Calculated properties

PET-OMAD-S (machine-learned potential) predicts that K2NiCl4 (P4/mmm) has a bulk elastic modulus of 14 GPa.
MACE-MPA-0 (machine-learned potential) gives ScPdAuZn (F-43m) a bulk elastic modulus of 102 GPa.
DFT-PBEsol predicts that Y2Se3 (C2/m) has a bulk elastic modulus of 44 GPa.
DFT-PBEsol gives LaAuAl6 (P4/mmm) a bulk elastic modulus of 86 GPa.